When Sm2Tc2O7 in Fd-3m is calculated with r2SCAN shifted to the HSE06 gap (remark: 4f levels left out), the n_∞ is 2.29, the high-frequency relative permittivity is 5.26, the 589 nm refractive index is 2.40, the Abbe value is 14, the E_onset (direct absorption, α = 1/μm) is 3.06 eV and the calculated excess of the optical onset over the energy gap is 0.22 eV.
We ran r2SCAN+rVV10 shifted to the HSE06 gap on C4H6N8O4 in Fdd2 and found that its n_∞ is 1.79, its high-frequency relative permittivity is 3.20, its 589 nm refractive index is 1.84, its optical birefringence (λ → ∞) is 0.238, its optical birefringence at 589 nm is 0.270 and its Abbe value is 23.
When PtCuLiO4 in Imma, orthorhombic is calculated with r2SCAN shifted to the HSE06 gap, the n_∞ is 2.48, the high-frequency relative permittivity is 6.14, the 589 nm refractive index is 2.89, the optical birefringence (λ → ∞) is 0.044, the optical birefringence at 589 nm is 0.286 and the E_onset (direct absorption, α = 1/μm) is 2.08 eV.
We ran r2SCAN+rVV10 shifted to the HSE06 gap on CdBaOTe in P63mc, hexagonal and found that its n_∞ is 2.33, its high-frequency relative permittivity is 5.44, its 589 nm refractive index is 2.50, its optical birefringence (λ → ∞) is 0.149, its optical birefringence at 589 nm is 0.223 and its E_onset (direct absorption, α = 1/μm) is 2.61 eV.